Calculated properties

Compound & Space group & Functional & Result \\
\hline
Ba2HfO4 & I4/mmm & GGA-PBE & formation energy -3.1 eV per atom \\
Cu$_{2}$MnVS$_{4}$ & P$\bar{4}$2m & r²SCAN & largest atomic moment 3.95 μB; magnetisation 0.00 T; lead of parallel spins over the best other order -7 meV per magnetic atom \\